{"formula": "CaNa8", "sg": "I4/mmm", "xc": "r2SCAN", "magnetic moment per atom [μB per atom]": 0.00}
{"formula": "NbYN2", "sg": "Pnma", "xc": "r2SCAN", "compression modulus [GPa]": 223}
{"formula": "Ti6Si8SbSe", "sg": "Imm2", "xc": "r2SCAN", "mean atomic volume [Å³ per atom]": 15.5}
{"formula": "monoclinic barium bismuthate", "sg": "C2/m", "xc": "r²SCAN+rVV10", "elongation ratio of the Wulff shape": 1.06, "Wulff shape flatness": 1.05, "largest {hkl} Wulff area fraction [%]": 15, "area-weighted mean surface energy from the Wulff construction [J/m^2]": 0.83, "energy of formation for a particle 5 nanometres in size [eV/atom]": -1.965, "Wadell sphericity of the Wulff polyhedron": 0.95}
{"formula": "MoV2TiO10", "sg": "P4/n", "xc": "r²SCAN+rVV10", "magnetic moment per atom [μB per atom]": 0.00}
{"formula": "Hf2UC3", "sg": "P-3m1", "case": "(01-13) slab", "xc": "r2SCAN", "surface energy σ [J/m^2]": 2.03}
{"formula": "Ag3Sr4As4", "sg": "P63/mmc", "xc": "PBEsol", "volumetric mass density [g/cm^3]": 5.75, "energy above the lowest-energy combination of other phases [meV/atom]": 38, "DOS at the Fermi level [per eV per atom]": 0.34}
{"formula": "CdSb2O6", "sg": "P321", "xc": "r2SCAN", "volumetric mass density [g/cm^3]": 6.71, "energy above the lowest-energy combination of other phases [meV/atom]": -48, "crystal binding energy relative to isolated atoms [eV/atom]": 4.12}
{"formula": "Ti8In3O17", "sg": "C2/m", "xc": "r2SCAN", "modulus of rigidity [GPa]": 49, "E-modulus [GPa]": 131}
{"formula": "SrRu2As2", "sg": "I4/mmm", "xc": "HSE06", "magnetic moment per atom [μB per atom]": 0.00}
{"formula": "GaMo3Si5", "sg": "Pnma", "case": "(102) slab", "xc": "r2SCAN", "surface energy σ [J/m^2]": 1.83}
{"formula": "Na2ZnGeO4", "sg": "I-4", "case": "(100) surface", "xc": "r2SCAN", "r2SCAN molecular adsorption energy of H2 [eV]": -0.11}
{"formula": "Al2PdBa2Si3S12", "sg": "I4/mcm", "xc": "r2SCAN", "formation energy [eV/atom]": -1.24}
{"formula": "SrV11As8O35", "sg": "P4", "xc": "r²SCAN+U", "remark": "the magnetic order is undecided", "magnetic moment per atom [μB per atom]": 0.05}
{"formula": "Y8SnTa3O21", "sg": "C2", "case": "(100) surface", "xc": "r2SCAN", "surface energy σ [J/m^2]": 1.59}
{"formula": "InNb4Na", "sg": "P4/nmm", "xc": "r²SCAN+rVV10", "magnetic moment per atom [μB per atom]": 0.00}